Calculated properties

Formula	System	Theory	Remark	ETS (vs. free gas + empty glass) [eV]
densified a-SiO₂	reaction Si-O + HF → Si-F + H-O of one molecule with one Si-O bond, lowest identified by screening such bonds	r2SCAN on r2SCAN+rVV10 geometries	barely checked against measurements; the glass is a bond-switching model; probably about 0.2 eV too low, to judge by coupled cluster on molecules	0.40